Calculated properties

We ran rev-vdW-DF2 on CH2CC on Mo(111) and found that its shortest bond from adsorbate C to surface Mo is 2.13 Å, its C-C bond length within the adsorbate is 1.44 Å and its C-H bond length within the adsorbate is 1.10 Å.